First-principles data

| crystal | space group | theory | result |
|---|---|---|---|
| CsPt2P2 | I4/mmm | r²SCAN, from the optical spectrum | intraband plasma energy ħω_p 5.07 eV |
| Co2NiBe3 | P-3m1 | r²SCAN | V/N 8.5 Å^3/atom |